Calculated properties

WC predicts that RuNiBi₂ intermetallic (#164) has a density of states within about 0.2 eV of the Fermi level of 0.717 states/eV per atom and a mean Fermi velocity of 4.860 10⁵ m/s.

WC gives SrMg (Pm-3m) (at 4 GPa) a density of states within about 0.2 eV of the Fermi level of 0.774 states/eV per atom and a mean Fermi velocity of 4.765 10⁵ m/s.

PBEsol gives CoNi2Cu (R3m) a density of states within about 0.2 eV of the Fermi level of 1.030 states/eV per atom, a mean Fermi velocity of 2.979 10⁵ m/s, a spin polarisation near the Fermi level of -64.01 %, a largest spin moment on one atom of 1.605 μB, a Drude plasma energy (mean over directions) of 6.038 eV and a Drude plasma energy (in the basal plane) of 6.314 eV.

PBEsol gives TiB (Pnma) (+4.5% shear strain between [001] and [010]) a density of states within about 0.2 eV of the Fermi level of 0.508 states/eV per atom, an energy relative to the unstrained cell of 13.47 meV/atom and a shear stress of 9.198 GPa.